1. cubic aluminum arsenide, silicon substitutional on aluminum, 1 in 16: HSEsol (remark: doubtful) total magnetization of the cell 0.000 μ_B, max. atomic spin moment m_s 0.000 μ_B
2. CaCeZr2O7 [Imma, No. 74], lanthanum substitutional on zirconium (site 2 of 2), 1 in 8: GGA-PBEsol total magnetization of the cell 1.002 μ_B, max. atomic spin moment m_s 0.323 μ_B
3. BiSbTe2 [P3m1], Mo substituting for Sb (site 3 of 3), 1 in 9: PBE+D3(BJ) (remark: doubtful) total magnetization of the cell 3 μ_B
4. GeSb2SeTe3, neutral selenium antisite on the antimony site (site 1 of 2) in a sheet, 28-atom cell: HSE03 (remark: doubtful) total magnetization of the cell 0.500 μ_B, max. atomic spin moment m_s 0.067 μ_B
5. ordered Sn0.5Ge0.25Si0.25O2 [P2, No. 3], neutral vacancy on the tin sublattice (site 1 of 2), 48-atom cell: RPBE total magnetization of the cell 4 μ_B, max. atomic spin moment m_s 0.655 μ_B
6. potassium telluride [Fm-3m, No. 225], neutral vacancy on the potassium sublattice, 24-atom cell: r²SCAN total magnetization of the cell 1 μ_B, max. atomic spin moment m_s 0.116 μ_B
7. Cd3SeTe2 [Cm], As substituting for Se, 1 in 5: HSE (remark: doubtful) total magnetization of the cell 1 μ_B
8. ordered Ge1.5Si1.5N4 [P-6, No. 174], antimony substitutional on silicon, 1 in 6: revPBE+D3(BJ) (remark: doubtful: the moment doesn't fit the electron count, so bands are partly filled on this k-mesh) total magnetization of the cell 0.500 μ_B, max. atomic spin moment m_s 0.164 μ_B
9. ordered GaSe0.5S0.5 [P3m1, No. 156], silicon substitutional on gallium (site 4 of 4), 1 in 16: PBE+D3(BJ) (remark: doubtful) total magnetization of the cell 0.333 μ_B, max. atomic spin moment m_s 0.028 μ_B
10. HfSiC2 [P3m1, No. 156], arsenic substitutional on carbon (next to 1 Si), 1 in 16: GGA-PBE total magnetization of the cell 0.998 μ_B, max. atomic spin moment m_s 0.128 μ_B
11. ordered In0.75Ga0.25Se0.5S0.5 [P3m1, No. 156], arsenic substitutional on sulfur (site 2 of 2), 1 in 8: PBE0 (remark: doubtful) total magnetization of the cell 0.500 μ_B, max. atomic spin moment m_s 0.128 μ_B
12. cubic ZnIn2S4 [Fd-3m], neutral Zn-on-In antisite, 28-atom cell: PBE+D3(BJ) total magnetization of the cell 0.965 μ_B, max. atomic spin moment m_s 0.115 μ_B
13. ordered Ge2.5Si0.5N4 [I-4, No. 82], oxygen substitutional on nitrogen (next to 3 Ge), 1 in 16: PBE+D3(BJ) (remark: doubtful) total magnetization of the cell 0.407 μ_B, max. atomic spin moment m_s 0.104 μ_B
14. HfSnMoS6, antimony substitutional on tin in a sheet, 1 in 4: GGA-PBE total magnetization of the cell 1 μ_B
15. Sr3Mg5AlSb6 [C2/m], close pair: GGA-PBEsol (remark: doubtful) total magnetization of the cell 0.366 μ_B, max. atomic spin moment m_s 0.014 μ_B, E_int of the pair (< 0 for attraction) -0.111 eV
16. SiSe2 [Ibam], neutral F interstitial, 36-atom cell: r2SCAN+D3(BJ)-ATM total magnetization of the cell 0.970 μ_B, max. atomic spin moment m_s 0.143 μ_B
17. Na3Cl2I [P-3m1, No. 164], neutral vacancy on the sodium sublattice (next to 6 Cl), 24-atom cell: GGA-PBE (remark: doubtful: the moment doesn't fit the electron count, so bands are partly filled on this k-mesh) total magnetization of the cell 0.554 μ_B, max. atomic spin moment m_s 0.097 μ_B
18. rocksalt strontium sulfide [Fm-3m, No. 225], phosphorus substitutional on sulfur, 1 in 27: r2SCAN+D3(BJ) total magnetization of the cell 1 μ_B, max. atomic spin moment m_s 0.547 μ_B
19. zincblende germanium carbide, neutral lithium in an interstitial position, 32-atom cell: mBJ (remark: doubtful: the moment doesn't fit the electron count, so bands are partly filled on this k-mesh) total magnetization of the cell 0.778 μ_B, max. atomic spin moment m_s 0.018 μ_B
20. CaCd2P2 [P-3m1], Si substituting for P, 1 in 12: GGA-PBE (remark: doubtful) total magnetization of the cell 0.009 μ_B, max. atomic spin moment m_s 0.001 μ_B
21. SnSSe [P3m1], Bi substituting for Sn (next to 6 S), 1 in 8: DFT-LDA (remark: doubtful) total magnetization of the cell 0.000 μ_B, max. atomic spin moment m_s 0.000 μ_B
22. Sc2Ti2O7 [C2/m, No. 12], magnesium substitutional on scandium, 25% Mg: r²SCAN total magnetization of the cell 1 μ_B, max. atomic spin moment m_s 0.149 μ_B
23. CuGaW2O8 [P2, No. 3], nitrogen substitutional on oxygen (site 3 of 4), 6.25% N: r2SCAN+D3(BJ) total magnetization of the cell 1 μ_B, max. atomic spin moment m_s 0.462 μ_B
24. ilmenite-type LiAsO3 [R-3], Ge substituting for As, 1 in 8: DFT-LDA total magnetization of the cell 0.998 μ_B, max. atomic spin moment m_s 0.079 μ_B